## gas-phase silylation Mo(CH2CHCH2)Cp(CO)2 + Si2Cl6 → Mo(SiCl3)Cp(CO)2 + SiCl3CH2CHCH2
transition-state theory with Eckart tunneling on ωB97M-V//ωB97X-D3(BJ) results
remark: not checked against measurements
log10 of the fraction of collisions leading to reaction at 100 °C (high-pressure limit): -29.3
log10 of the fraction of collisions leading to reaction at 200 °C (high-pressure limit): -24.6
log10 of the fraction of collisions leading to reaction at 300 °C (high-pressure limit): -21.5
log10 of the fraction of collisions leading to reaction at 400 °C (high-pressure limit): -19.3

## the gas-phase ligand exchange Cu(acac)2 + Al(CH3)3 → Cu(acac)(CH3) + Al(acac)(CH3)2, acac: acetylacetonate
transition-state theory with Eckart tunneling on ωB97M-V//ωB97X-D3(BJ) results
remark: not checked against measurements; overstated, as the saddle lies below the reactants
log10 of the fraction of collisions leading to reaction at 100 °C (high-pressure limit): -6.0
log10 of the fraction of collisions leading to reaction at 200 °C (high-pressure limit): -6.1
log10 of the fraction of collisions leading to reaction at 300 °C (high-pressure limit): -6.1
log10 of the fraction of collisions leading to reaction at 400 °C (high-pressure limit): -6.1

## gas-phase abstraction pathway from AlH(CH$_{3}$)$_{2}$ + O to AlH(CH$_{2}$)(CH$_{3}$) + OH
transition-state theory with Eckart tunneling on ωB97M-V//ωB97X-D3(BJ) results
remark: in ωB97M-V at 300 °C it's limited by collisions, so only an upper bound; overstated, as the saddle lies below the reactants; the pair may be trapped as a complex
log10 of the fraction of collisions leading to reaction at 100 °C (high-pressure limit): 0.0
log10 of the fraction of collisions leading to reaction at 200 °C (high-pressure limit): 0.0
log10 of the fraction of collisions leading to reaction at 300 °C (high-pressure limit): 0.0
log10 of the fraction of collisions leading to reaction at 400 °C (high-pressure limit): 0.0

## protonolysis reaction SiH$_{2}$ClCH$_{3}$(g) + H$_{2}$(g) → SiH$_{3}$Cl(g) + CH$_{4}$(g)
transition-state theory with Eckart tunneling on ωB97M-V//ωB97X-D3(BJ) results
remark: this method missed its lab check on rates
log10 of the fraction of collisions leading to reaction at 100 °C (high-pressure limit): -42.2
log10 of the fraction of collisions leading to reaction at 200 °C (high-pressure limit): -34.2
log10 of the fraction of collisions leading to reaction at 300 °C (high-pressure limit): -28.9
log10 of the fraction of collisions leading to reaction at 400 °C (high-pressure limit): -25.2

## protonolysis reaction SiCl$_{4}$(g) + PH$_{3}$(g) → PH$_{2}$SiCl$_{3}$(g) + HCl(g)
transition-state theory with Eckart tunneling on ωB97M-V//ωB97X-D3(BJ) results
remark: this method missed its lab check on rates
log10 of the fraction of collisions leading to reaction at 100 °C (high-pressure limit): -29.2
log10 of the fraction of collisions leading to reaction at 200 °C (high-pressure limit): -23.8
log10 of the fraction of collisions leading to reaction at 300 °C (high-pressure limit): -20.2
log10 of the fraction of collisions leading to reaction at 400 °C (high-pressure limit): -17.7

## protonolysis reaction SiClI$_{3}$(g) + HI(g) → SiI$_{4}$(g) + HCl(g)
transition-state theory with Eckart tunneling on ωB97M-V//ωB97X-D3(BJ) results
remark: this method missed its lab check on rates
log10 of the fraction of collisions leading to reaction at 100 °C (high-pressure limit): -29.6
log10 of the fraction of collisions leading to reaction at 200 °C (high-pressure limit): -24.2
log10 of the fraction of collisions leading to reaction at 300 °C (high-pressure limit): -20.7
log10 of the fraction of collisions leading to reaction at 400 °C (high-pressure limit): -18.2

## protonolysis reaction SnH$_{3}$(CH$_{3}$)(g) + H$_{2}$(g) → SnH$_{4}$(g) + CH$_{4}$(g)
transition-state theory with Eckart tunneling on ωB97M-V//ωB97X-D3(BJ) results
remark: this method missed its lab check on rates
log10 of the fraction of collisions leading to reaction at 100 °C (high-pressure limit): -40.9
log10 of the fraction of collisions leading to reaction at 200 °C (high-pressure limit): -34.2
log10 of the fraction of collisions leading to reaction at 300 °C (high-pressure limit): -29.0
log10 of the fraction of collisions leading to reaction at 400 °C (high-pressure limit): -25.2

## ligand-exchange pathway from RuF5 + SiH(CH3)3 to RuHF4 + SiF(CH3)3 in the gas phase
transition-state theory with Eckart tunneling on ωB97M-V//ωB97X-D3(BJ) results
remark: not checked against measurements; in ωB97M-V at 300 °C it's limited by collisions, so only an upper bound; overstated, as the saddle lies below the reactants
log10 of the fraction of collisions leading to reaction at 100 °C (high-pressure limit): 0.0
log10 of the fraction of collisions leading to reaction at 200 °C (high-pressure limit): 0.0
log10 of the fraction of collisions leading to reaction at 300 °C (high-pressure limit): 0.0
log10 of the fraction of collisions leading to reaction at 400 °C (high-pressure limit): 0.0

## gas-phase addition Mo((CH3)3CN)2Cl2 + NH3 → Mo((CH3)3CNH)((CH3)3CN)(NH2)Cl2
transition-state theory with Eckart tunneling on ωB97M-V//ωB97X-D3(BJ) results
remark: not checked against measurements; may be far slower at low pressure
log10 of the fraction of collisions leading to reaction at 100 °C (high-pressure limit): -16.0
log10 of the fraction of collisions leading to reaction at 200 °C (high-pressure limit): -13.9
log10 of the fraction of collisions leading to reaction at 300 °C (high-pressure limit): -12.4
log10 of the fraction of collisions leading to reaction at 400 °C (high-pressure limit): -11.3

## the gas-phase ligand exchange NbF5 + BBr3 → NbBrF4 + BBr2F
transition-state theory with Eckart tunneling on ωB97M-V//ωB97X-D3(BJ) results
remark: not checked against measurements; overstated, as the saddle lies below the reactants
log10 of the fraction of collisions leading to reaction at 100 °C (high-pressure limit): -4.7
log10 of the fraction of collisions leading to reaction at 200 °C (high-pressure limit): -4.8
log10 of the fraction of collisions leading to reaction at 300 °C (high-pressure limit): -4.9
log10 of the fraction of collisions leading to reaction at 400 °C (high-pressure limit): -4.9

## protonolysis reaction GeCl$_{4}$(g) + CH$_{3}$CH(CH$_{3}$)OH(g) → GeCl$_{3}$OCH(CH$_{3}$)$_{2}$(g) + HCl(g)
transition-state theory with Eckart tunneling on ωB97M-V//ωB97X-D3(BJ) results
remark: this method missed its lab check on rates
log10 of the fraction of collisions leading to reaction at 100 °C (high-pressure limit): -14.0
log10 of the fraction of collisions leading to reaction at 200 °C (high-pressure limit): -12.3
log10 of the fraction of collisions leading to reaction at 300 °C (high-pressure limit): -11.2
log10 of the fraction of collisions leading to reaction at 400 °C (high-pressure limit): -10.4

## protonolysis reaction MoO(OH)Cl$_{3}$(g) + H$_{2}$O(g) → MoO(OH)$_{2}$Cl$_{2}$(g) + HCl(g)
transition-state theory with Eckart tunneling on ωB97M-V//ωB97X-D3(BJ) results
remark: this method missed its lab check on rates
log10 of the fraction of collisions leading to reaction at 100 °C (high-pressure limit): -5.3
log10 of the fraction of collisions leading to reaction at 200 °C (high-pressure limit): -5.2
log10 of the fraction of collisions leading to reaction at 300 °C (high-pressure limit): -5.2
log10 of the fraction of collisions leading to reaction at 400 °C (high-pressure limit): -5.1

## the gas-phase protolysis Nb(NH2)Cl4 + NH3 → Nb(NH2)2Cl3 + HCl
transition-state theory with Eckart tunneling on ωB97M-V//ωB97X-D3(BJ) results
remark: this method missed its lab check on rates; a lower saddle may exist
log10 of the fraction of collisions leading to reaction at 100 °C (high-pressure limit): -11.1
log10 of the fraction of collisions leading to reaction at 200 °C (high-pressure limit): -9.6
log10 of the fraction of collisions leading to reaction at 300 °C (high-pressure limit): -8.7
log10 of the fraction of collisions leading to reaction at 400 °C (high-pressure limit): -7.9

## vapor-phase conversion of CoH(PF$_{3}$)$_{3}$ into CoH$_{2}$(CH$_{3}$)(PF$_{3}$)$_{3}$ via CH$_{4}$ oxidative addition
transition-state theory with Eckart tunneling on ωB97M-V//ωB97X-D3(BJ) results
remark: this method missed its lab check on rates; may be far slower at low pressure
log10 of the fraction of collisions leading to reaction at 100 °C (high-pressure limit): -9.8
log10 of the fraction of collisions leading to reaction at 200 °C (high-pressure limit): -8.7
log10 of the fraction of collisions leading to reaction at 300 °C (high-pressure limit): -7.9
log10 of the fraction of collisions leading to reaction at 400 °C (high-pressure limit): -7.3

## vapor-phase conversion of Pt(CH$_{3}$)$_{2}$(CO) into PtH(CH$_{3}$O)(CH$_{3}$)$_{2}$(CO) via CH$_{3}$OH oxidative addition
transition-state theory with Eckart tunneling on ωB97M-V//ωB97X-D3(BJ) results
remark: this method missed its lab check on rates; may be far slower at low pressure
log10 of the fraction of collisions leading to reaction at 100 °C (high-pressure limit): -20.4
log10 of the fraction of collisions leading to reaction at 200 °C (high-pressure limit): -17.3
log10 of the fraction of collisions leading to reaction at 300 °C (high-pressure limit): -15.1
log10 of the fraction of collisions leading to reaction at 400 °C (high-pressure limit): -13.6

## bimolecular gas-phase exchange VCl$_{4}$ + Al(C$_{2}$H$_{5}$)$_{3}$ → V(C$_{2}$H$_{5}$)Cl$_{3}$ + Al(C$_{2}$H$_{5}$)$_{2}$Cl
transition-state theory with Eckart tunneling on ωB97M-V//ωB97X-D3(BJ) results
remark: not checked against measurements; part of the path wasn't followed, so the barrier may be higher; overstated, as the saddle lies below the reactants
log10 of the fraction of collisions leading to reaction at 100 °C (high-pressure limit): -3.3
log10 of the fraction of collisions leading to reaction at 200 °C (high-pressure limit): -3.8
log10 of the fraction of collisions leading to reaction at 300 °C (high-pressure limit): -4.2
log10 of the fraction of collisions leading to reaction at 400 °C (high-pressure limit): -4.4

## gas-phase protolysis Ru(MeCp)2 + HCOOH → Ru(HCOO)(MeCp) + MeCpH, MeCpH: 1-methylcyclopentadiene
transition-state theory with Eckart tunneling on ωB97M-V//ωB97X-D3(BJ) results
remark: this method missed its lab check on rates
log10 of the fraction of collisions leading to reaction at 100 °C (high-pressure limit): -29.8
log10 of the fraction of collisions leading to reaction at 200 °C (high-pressure limit): -24.5
log10 of the fraction of collisions leading to reaction at 300 °C (high-pressure limit): -21.0
log10 of the fraction of collisions leading to reaction at 400 °C (high-pressure limit): -18.5

## protonolysis reaction TaBr$_{2}$F$_{3}$(g) + HF(g) → TaBrF$_{4}$(g) + HBr(g)
transition-state theory with Eckart tunneling on ωB97M-V//ωB97X-D3(BJ) results
remark: this method missed its lab check on rates; overstated, as the saddle lies below the reactants
log10 of the fraction of collisions leading to reaction at 100 °C (high-pressure limit): -2.6
log10 of the fraction of collisions leading to reaction at 200 °C (high-pressure limit): -2.9
log10 of the fraction of collisions leading to reaction at 300 °C (high-pressure limit): -3.1
log10 of the fraction of collisions leading to reaction at 400 °C (high-pressure limit): -3.3

## protonolysis reaction MoO$_{2}$(OH)Br(g) + H$_{2}$O(g) → MoO$_{2}$(OH)$_{2}$(g) + HBr(g)
transition-state theory with Eckart tunneling on ωB97M-V//ωB97X-D3(BJ) results
remark: this method missed its lab check on rates
log10 of the fraction of collisions leading to reaction at 100 °C (high-pressure limit): -11.0
log10 of the fraction of collisions leading to reaction at 200 °C (high-pressure limit): -9.7
log10 of the fraction of collisions leading to reaction at 300 °C (high-pressure limit): -8.8
log10 of the fraction of collisions leading to reaction at 400 °C (high-pressure limit): -8.1

## gas-phase protolysis TiCpCl3 + HBr → TiCpBrCl2 + HCl
transition-state theory with Eckart tunneling on ωB97M-V//ωB97X-D3(BJ) results
remark: this method missed its lab check on rates
log10 of the fraction of collisions leading to reaction at 100 °C (high-pressure limit): -13.6
log10 of the fraction of collisions leading to reaction at 200 °C (high-pressure limit): -11.8
log10 of the fraction of collisions leading to reaction at 300 °C (high-pressure limit): -10.6
log10 of the fraction of collisions leading to reaction at 400 °C (high-pressure limit): -9.7

## gas-phase reaction Ru(acac)2(CO)2 + C6H5OH → Ru(OC6H5)(acac)(CO)2 + Hacac, second reactant: a molecular model of a phenolic hydroxyl; surface modeled: an oxidised carbon mask, or a resist; Hacac: acetylacetone (enol), acac: acetylacetonate
transition-state theory with Eckart tunneling on ωB97M-V//ωB97X-D3(BJ) results
remark: not checked against measurements; in ωB97M-V at 300 °C it's limited by the products' separation, so only an upper bound; the new group bends back onto the metal, which a surface may not allow
log10 of the fraction of collisions leading to reaction at 100 °C (high-pressure limit): -15.2
log10 of the fraction of collisions leading to reaction at 200 °C (high-pressure limit): -11.9
log10 of the fraction of collisions leading to reaction at 300 °C (high-pressure limit): -9.7
log10 of the fraction of collisions leading to reaction at 400 °C (high-pressure limit): -8.2

## bimolecular gas-phase exchange TiH(CH$_{3}$)Cl$_{2}$ + SiH$_{4}$ → TiH$_{2}$(CH$_{3}$)Cl + SiH$_{3}$Cl
transition-state theory with Eckart tunneling on ωB97M-V//ωB97X-D3(BJ) results
remark: not checked against measurements
log10 of the fraction of collisions leading to reaction at 100 °C (high-pressure limit): -18.7
log10 of the fraction of collisions leading to reaction at 200 °C (high-pressure limit): -15.6
log10 of the fraction of collisions leading to reaction at 300 °C (high-pressure limit): -13.6
log10 of the fraction of collisions leading to reaction at 400 °C (high-pressure limit): -12.2

## the gas-phase oxidative addition RuCl4 + H2O → RuH(OH)Cl4
transition-state theory with Eckart tunneling on ωB97M-V//ωB97X-D3(BJ) results
remark: this method missed its lab check on rates; a ground state's spin is unsure; spin-contaminated; needs a change of spin, so may be far slower; may be far slower at low pressure; a path in another spin may be far faster
common logarithm of the high-pressure-limit reaction probability per collision at 100 °C on the triplet potential energy surface: -42.3
common logarithm of the high-pressure-limit reaction probability per collision at 200 °C on the triplet potential energy surface: -34.0
common logarithm of the high-pressure-limit reaction probability per collision at 300 °C on the triplet potential energy surface: -28.5
common logarithm of the high-pressure-limit reaction probability per collision at 400 °C on the triplet potential energy surface: -24.6

## Si(CH$_{3}$)$_{2}$(N(CH$_{3}$)$_{2}$)(OCH$_{3}$) + CH$_{3}$OH → Si(CH$_{3}$)(N(CH$_{3}$)$_{2}$)(OCH$_{3}$)$_{2}$ + CH$_{4}$ (gas phase)
transition-state theory with Eckart tunneling on ωB97M-V//ωB97X-D3(BJ) results
remark: this method missed its lab check on rates
log10 of the fraction of collisions leading to reaction at 100 °C (high-pressure limit): -29.6
log10 of the fraction of collisions leading to reaction at 200 °C (high-pressure limit): -24.8
log10 of the fraction of collisions leading to reaction at 300 °C (high-pressure limit): -21.6
log10 of the fraction of collisions leading to reaction at 400 °C (high-pressure limit): -19.3

## protonolysis reaction WCl$_{5}$(g) + HBr(g) → WBrCl$_{4}$(g) + HCl(g)
transition-state theory with Eckart tunneling on ωB97M-V//ωB97X-D3(BJ) results
remark: this method missed its lab check on rates; strong spin-orbit coupling is left out
log10 of the fraction of collisions leading to reaction at 100 °C (high-pressure limit): -6.0
log10 of the fraction of collisions leading to reaction at 200 °C (high-pressure limit): -5.5
log10 of the fraction of collisions leading to reaction at 300 °C (high-pressure limit): -5.2
log10 of the fraction of collisions leading to reaction at 400 °C (high-pressure limit): -4.9

## bimolecular gas-phase exchange ZrF$_{4}$ + BCl$_{3}$ → ZrClF$_{3}$ + BCl$_{2}$F
transition-state theory with Eckart tunneling on ωB97M-V//ωB97X-D3(BJ) results
remark: not checked against measurements; overstated, as the saddle lies below the reactants
log10 of the fraction of collisions leading to reaction at 100 °C (high-pressure limit): -2.8
log10 of the fraction of collisions leading to reaction at 200 °C (high-pressure limit): -3.1
log10 of the fraction of collisions leading to reaction at 300 °C (high-pressure limit): -3.3
log10 of the fraction of collisions leading to reaction at 400 °C (high-pressure limit): -3.4

## the gas-phase ligand exchange Sb(N(CH3)2)3 + Si2H6 → SbH(N(CH3)2)2 + CH3N(CH3)SiH2SiH3
transition-state theory with Eckart tunneling on ωB97M-V//ωB97X-D3(BJ) results
remark: not checked against measurements
log10 of the fraction of collisions leading to reaction at 100 °C (high-pressure limit): -14.1
log10 of the fraction of collisions leading to reaction at 200 °C (high-pressure limit): -12.4
log10 of the fraction of collisions leading to reaction at 300 °C (high-pressure limit): -11.3
log10 of the fraction of collisions leading to reaction at 400 °C (high-pressure limit): -10.5

## the gas-phase protolysis SiF3OH + H2O → SiF2(OH)2 + HF
transition-state theory with Eckart tunneling on ωB97M-V//ωB97X-D3(BJ) results
remark: this method missed its lab check on rates
log10 of the fraction of collisions leading to reaction at 100 °C (high-pressure limit): -17.7
log10 of the fraction of collisions leading to reaction at 200 °C (high-pressure limit): -15.1
log10 of the fraction of collisions leading to reaction at 300 °C (high-pressure limit): -13.3
log10 of the fraction of collisions leading to reaction at 400 °C (high-pressure limit): -12.0

## protonolysis reaction SiHCl(NH$_{2}$)$_{2}$(g) + NH$_{3}$(g) → SiH(NH$_{2}$)$_{3}$(g) + HCl(g)
transition-state theory with Eckart tunneling on ωB97M-V//ωB97X-D3(BJ) results
remark: this method missed its lab check on rates
log10 of the fraction of collisions leading to reaction at 100 °C (high-pressure limit): -8.7
log10 of the fraction of collisions leading to reaction at 200 °C (high-pressure limit): -8.0
log10 of the fraction of collisions leading to reaction at 300 °C (high-pressure limit): -7.6
log10 of the fraction of collisions leading to reaction at 400 °C (high-pressure limit): -7.2

## vapor-phase conversion of Pt(PF$_{3}$)$_{3}$ into Pt(C$_{2}$H$_{5}$)I(PF$_{3}$)$_{3}$ via CH$_{3}$CH$_{2}$I oxidative addition
transition-state theory with Eckart tunneling on ωB97M-V//ωB97X-D3(BJ) results
remark: this method missed its lab check on rates; may be far slower at low pressure; backside and radical paths weren't searched
log10 of the fraction of collisions leading to reaction at 100 °C (high-pressure limit): -20.9
log10 of the fraction of collisions leading to reaction at 200 °C (high-pressure limit): -17.7
log10 of the fraction of collisions leading to reaction at 300 °C (high-pressure limit): -15.6
log10 of the fraction of collisions leading to reaction at 400 °C (high-pressure limit): -14.1

## bimolecular gas-phase exchange TaF$_{5}$ + BBr$_{3}$ → TaBrF$_{4}$ + BBr$_{2}$F
transition-state theory with Eckart tunneling on ωB97M-V//ωB97X-D3(BJ) results
remark: not checked against measurements; part of the path wasn't followed, so the barrier may be higher; overstated, as the saddle lies below the reactants
log10 of the fraction of collisions leading to reaction at 100 °C (high-pressure limit): -3.7
log10 of the fraction of collisions leading to reaction at 200 °C (high-pressure limit): -4.1
log10 of the fraction of collisions leading to reaction at 300 °C (high-pressure limit): -4.3
log10 of the fraction of collisions leading to reaction at 400 °C (high-pressure limit): -4.4

## the gas-phase oxidative addition Ir(C2H4)(acac) + CH3CH2I → Ir(C2H4)(C2H5)(acac)I, acac: acetylacetonate
transition-state theory with Eckart tunneling on ωB97M-V//ωB97X-D3(BJ) results
remark: this method missed its lab check on rates; overstated, as the saddle lies below the reactants; may be far slower at low pressure; backside and radical paths weren't searched
log10 of the fraction of collisions leading to reaction at 100 °C (high-pressure limit): -1.0
log10 of the fraction of collisions leading to reaction at 200 °C (high-pressure limit): -2.1
log10 of the fraction of collisions leading to reaction at 300 °C (high-pressure limit): -2.8
log10 of the fraction of collisions leading to reaction at 400 °C (high-pressure limit): -3.3